Computed values

Formula  System  Theory  Remark  Arrhenius parameter Ea of molecular desorption at 250 °C [eV]  Decadic logarithm of the molecular desorption rate constant in s⁻¹ at 150 °C  Decadic logarithm of the molecular desorption rate constant in s⁻¹ at 250 °C  Decadic logarithm of the molecular desorption rate constant in s⁻¹ at 350 °C  Decadic logarithm of the molecular desorption rate constant in s⁻¹ at 450 °C
amorphous HfO₂ slab terminated by 6.7 F per nm²  bis(cyclopentadienyl)ruthenium adsorbed, supercell area of 1.19 nm²  transition-state theory on rev-vdW-DF2//r²SCAN+rVV10  not checked against measurements; one patch of a glass that a learned potential made; the slab has a lower form  0.74  7.9  9.6  10.8  11.6